Computed values

When a sheet of BN is calculated with PBEsol, the valence band maximum below the vacuum level is 5.90 eV.